DFT results

compound  symmetry  case  theory  result
hexagonal-diamond Ge  -  biaxial ε∥ = +2.4%, (0001) plane  GFN1-xTB (tight binding)  theoretical band gap 0.00 eV
Y2S2Se  Immm  under +6.75% shear between [010] and [100]  PBEsol on HSE06 bands + SOC  μn (directional avg., T = 300 K) 53.88 cm² V⁻¹ s⁻¹; direction-averaged hole drift mobility at room temperature 49.60 cm² V⁻¹ s⁻¹